A substitutional S impurity at the O site in polar orthorhombic HfO₂ in No. 29 (on the 4a site with 3 Hf + 1 O neighbours at a mean 2.21 Å) was studied in r2SCAN meta-GGA, where its dNN(S–O) at q = +6 equals 1.56 Å and its off-centre displacement of the S atom at charge +6 equals 1.45 Å.